{"compound": "Co3ZnF8", "space_group": "C222, orthorhombic", "system": "temperature: 300 K", "method": "r2SCAN+U", "lattice thermal conductivity along the a axis [W m-1 K-1]": 4.4, "κ_L,b [W m-1 K-1]": 4.8, "c-axis lattice thermal conductivity [W m-1 K-1]": 3.6}
{"compound": "CrP2O8", "space_group": "C2/c, monoclinic", "system": "temperature: 600 K", "method": "r²SCAN", "lattice thermal conductivity (k_L) [W m-1 K-1]": 3.1, "κ_lat without phonon-isotope scattering [W m-1 K-1]": 3.1, "lattice thermal conductivity of a polycrystal with 100 nm grains [W m-1 K-1]": 2.8, "lattice thermal diffusivity [mm²/s]": 1.1, "isochoric volumetric heat capacity [MJ/(m³ K)]": 2.77, "heat-capacity-weighted anharmonic linewidth (% of frequency)": 3.6}
{"compound": "Sn2TeSe3", "space_group": "Pm", "system": "at 600 K", "method": "r2SCAN+rVV10", "lattice thermal conductivity (k_L) [W m-1 K-1]": 2.1, "κ_lat without phonon-isotope scattering [W m-1 K-1]": 2.1, "lattice thermal conductivity of a polycrystal with 100 nm grains [W m-1 K-1]": 1.7, "lattice thermal diffusivity [mm²/s]": 1.4, "isochoric volumetric heat capacity [MJ/(m³ K)]": 1.47, "heat-capacity-weighted anharmonic linewidth (% of frequency)": 4.4}
{"compound": "ZnMgS2", "space_group": "Pna21, orthorhombic", "system": "temperature: 300 K", "method": "r²SCAN", "lattice thermal conductivity along the a axis [W m-1 K-1]": 12, "κ_L,b [W m-1 K-1]": 13, "c-axis lattice thermal conductivity [W m-1 K-1]": 14}
{"compound": "Ca2Ba2Sb2O", "space_group": "I4/mmm, tetragonal", "system": "temperature: 600 K", "method": "r2SCAN+rVV10", "lattice thermal conductivity (k_L) [W m-1 K-1]": 1.6, "κ_lat without phonon-isotope scattering [W m-1 K-1]": 1.6, "lattice thermal conductivity of a polycrystal with 100 nm grains [W m-1 K-1]": 1.2, "lattice thermal diffusivity [mm²/s]": 1.2, "isochoric volumetric heat capacity [MJ/(m³ K)]": 1.36, "heat-capacity-weighted anharmonic linewidth (% of frequency)": 7.4}
{"compound": "Be2CaN2", "space_group": "I4/mcm, tetragonal", "system": "temperature: 600 K", "method": "r²SCAN", "lattice thermal conductivity (k_L) [W m-1 K-1]": 8.2, "κ_lat without phonon-isotope scattering [W m-1 K-1]": 8.2, "lattice thermal conductivity of a polycrystal with 100 nm grains [W m-1 K-1]": 7.6, "lattice thermal diffusivity [mm²/s]": 2.4, "isochoric volumetric heat capacity [MJ/(m³ K)]": 3.36, "heat-capacity-weighted anharmonic linewidth (% of frequency)": 2.8}
{"compound": "Ni9O10", "space_group": "P-1, triclinic", "system": "temperature: 600 K", "method": "r2SCAN+U", "lattice thermal conductivity along the a axis [W m-1 K-1]": 6.1, "κ_L,b [W m-1 K-1]": 6.3, "c-axis lattice thermal conductivity [W m-1 K-1]": 5.0}
{"compound": "CaScGaS4", "space_group": "Imma", "system": "at 300 K", "method": "r²SCAN", "lattice thermal conductivity along the a axis [W m-1 K-1]": 7.1, "κ_L,b [W m-1 K-1]": 8.0, "c-axis lattice thermal conductivity [W m-1 K-1]": 7.8}
{"compound": "D022 Ni3Ta", "space_group": "I4/mmm, tetragonal", "system": "temperature: 600 K", "method": "r²SCAN", "remark": "metallic, and in good metals electrons carry most of the heat; by r2SCAN, their part is 76 W/(m K) at 300 K; the lattice part leaves out scattering by electrons, so may be too high", "lattice thermal conductivity (k_L) [W m-1 K-1]": 7.0, "κ_lat without phonon-isotope scattering [W m-1 K-1]": 7.2, "lattice thermal conductivity of a polycrystal with 100 nm grains [W m-1 K-1]": 5.6, "lattice thermal diffusivity [mm²/s]": 2.1, "isochoric volumetric heat capacity [MJ/(m³ K)]": 3.39, "heat-capacity-weighted anharmonic linewidth (% of frequency)": 1.3}
{"compound": "nickel gallate", "space_group": "P4122, tetragonal", "system": "temperature: 600 K", "method": "r2SCAN+U", "lattice thermal conductivity (k_L) [W m-1 K-1]": 16, "κ_lat without phonon-isotope scattering [W m-1 K-1]": 16, "lattice thermal conductivity of a polycrystal with 100 nm grains [W m-1 K-1]": 7.7, "lattice thermal diffusivity [mm²/s]": 4.1, "isochoric volumetric heat capacity [MJ/(m³ K)]": 3.79, "heat-capacity-weighted anharmonic linewidth (% of frequency)": 2.3}
{"compound": "scheelite yttrium lithium fluoride", "system": "temperature: 600 K", "method": "r²SCAN", "lattice thermal conductivity along the a axis [W m-1 K-1]": 2.7, "κ_L,b [W m-1 K-1]": 2.7, "c-axis lattice thermal conductivity [W m-1 K-1]": 3.5}
{"compound": "MnO5Se", "space_group": "C2/c, monoclinic", "system": "temperature: 600 K", "method": "r2SCAN+U", "lattice thermal conductivity (k_L) [W m-1 K-1]": 4.0, "κ_lat without phonon-isotope scattering [W m-1 K-1]": 4.0, "lattice thermal conductivity of a polycrystal with 100 nm grains [W m-1 K-1]": 3.4, "lattice thermal diffusivity [mm²/s]": 1.3, "isochoric volumetric heat capacity [MJ/(m³ K)]": 3.11, "heat-capacity-weighted anharmonic linewidth (% of frequency)": 3.9}
{"compound": "UCr2Cs2Se6", "space_group": "C2/m, monoclinic", "system": "temperature: 300 K", "method": "r2SCAN+rVV10", "lattice thermal conductivity (k_L) [W m-1 K-1]": 1.4, "κ_lat without phonon-isotope scattering [W m-1 K-1]": 1.4, "lattice thermal conductivity of a polycrystal with 100 nm grains [W m-1 K-1]": 1.0, "lattice thermal diffusivity [mm²/s]": 1.0, "isochoric volumetric heat capacity [MJ/(m³ K)]": 1.35, "heat-capacity-weighted anharmonic linewidth (% of frequency)": 1.8}
{"compound": "GaInAg2Te2Se2", "space_group": "C2, monoclinic", "system": "temperature: 300 K", "method": "r2SCAN+rVV10", "lattice thermal conductivity along the a axis [W m-1 K-1]": 0.64, "κ_L,b [W m-1 K-1]": 0.48, "c-axis lattice thermal conductivity [W m-1 K-1]": 0.59}
{"compound": "Rb2AgPS4", "space_group": "P-1", "system": "at 300 K", "method": "r2SCAN+rVV10", "lattice thermal conductivity along the a axis [W m-1 K-1]": 0.56, "κ_L,b [W m-1 K-1]": 0.51, "c-axis lattice thermal conductivity [W m-1 K-1]": 0.46}
{"compound": "RuAlBiO6", "space_group": "P42nm, tetragonal", "system": "temperature: 600 K", "method": "r²SCAN", "lattice thermal conductivity (k_L) [W m-1 K-1]": 5.5, "κ_lat without phonon-isotope scattering [W m-1 K-1]": 5.5, "lattice thermal conductivity of a polycrystal with 100 nm grains [W m-1 K-1]": 3.8, "lattice thermal diffusivity [mm²/s]": 1.6, "isochoric volumetric heat capacity [MJ/(m³ K)]": 3.42, "heat-capacity-weighted anharmonic linewidth (% of frequency)": 2.8}